Br4InNa (space group I-4, #82) | WC | hole effective mass m_h* harmonically averaged over directions 2.224 m_e
BLa2NiZn (space group P4/mmm, #123) | PET-OMat-S (machine-learned potential) | cell volume per atom 22 Å³ per atom